Computed values

diamond cubic silicon [Fd-3m, cubic], substitutional O atom (O(Si)), charge -1, C2v symmetry, local vibrational mode: the 2nd highest of 2, mostly of atoms other than the defect's O
functional: RPBE at r2SCAN's lattice
harmonic frequency calculated in the 64-atom host supercell with one k-point: 521 1/cm

α-cristobalite SiO2(101) with 4.9 single silanols per nm², band of the torsion of OH bonded to Hf (one mode per cell) at the reacting site after the step Hf-O-H* + HfCl4 → Hf-O-HfCl3* + HCl (earlier: HfCl4 binds at O-H and loses Cl as HCl, then H2O replaces the grafted group's Cl with OH, releasing HCl (three times)), 1.6 nm² cell
functional: DFT-PBEsol
remark: such values missed their lab check in r2SCAN+rVV10; the product may have lower forms; less sure, as it couples to atoms that were held
harmonic frequency: 342 1/cm